Q: What does GFN1-xTB (tight binding) give for Ru in Fm-3m?
A: The ΔE vs. HCP is 28.96 meV atom⁻¹.